Calculations on LuScMn4C4 (F222) with HSE06 hybrid DFT yield an energy of formation of 0.38 eV/atom.
Calculations on a neutral C interstitial in Pt3Cu8 (C2/m) (33-atom cell) with r2SCAN meta-GGA yield a density of states within about 0.4 eV of the Fermi level of 0.347 states/eV per atom.